Simulation summary

[r2SCAN+D3(BJ)+SOC] InGa5As6 (space group P3m1): atomic volume = 23.3 Å^3/atom
[SCAN+rVV10] AuSH (space group P-1): calculated lowest direct bandgap = 1.734 eV
[optPBE-vdW] MoRu (space group P-6m2): (ρλ)_ab = 5.503 10⁻¹⁶ Ω m², ρ0λ along c = 7.434 10⁻¹⁶ Ω m²
[r2SCAN+D3(BJ)] Hf2Se2TeS (space group Pm): frequency of the highest optical mode at Γ in the computed cell = 290.8 1/cm, formation energy referenced to the P3m1 phases of HfSeTe and HfSeS = 8.186 meV/atom
[BEEF-vdW] VIrGa (space group P-62m): density of states within about 0.2 eV of the Fermi energy = 0.568 states/eV per atom
[r²SCAN] ordered GaAs0.2Sb0.8 (space group I-4m2): orientationally averaged effective hole mass (harmonic average) = 0.058 m_0
[r²SCAN] ordered BaSe0.75Te0.25 (space group I4/mmm): orientationally averaged effective hole mass (harmonic average) = 0.498 m_0
[HSE06+D3(BJ)] Sc4SSe3Te2 (space group R3m): calculated band gap = 1.04 eV
[r²SCAN] A15 Mo3Sn (space group Pm-3n): formation energy from the elements = 0.06 eV per atom
[r²SCAN] Hf3PtS7Te (space group R3m): orientationally averaged effective hole mass (harmonic average) = 0.992 m_0
[PBEsol] Sr2CuZn (space group R3m), +2.4% uniaxial strain along [11-20]: lowest optical-branch frequency at the BZ center (negative for an imaginary mode) = 67.02 1/cm
[PBEsol] Sr6Si2N (space group Fm-3m): atomic volume = 29.4 Å^3/atom